DFT results

Calculations on KMgSb (space group P4/nmm, #129) (element: K) with r2SCAN, harmonic yield a r2SCAN-calculated frequency ω of the softest q = 0 optical phonon (imaginary values given as negative) of 80 cm^-1, a r2SCAN wavenumber of the highest optical mode at Γ excluding the non-analytical term of 269 cm^-1, a r2SCAN frequency of the softest cell-doubling mode (imaginary shown as negative) of 27 cm^-1, a r²SCAN minimum phonon frequency (negative if imaginary, otherwise set to 0) of 0 cm^-1, a maximum phonon wavenumber at the r2SCAN level of 276 cm^-1 and a r²SCAN mean phonon frequency of 136 cm^-1.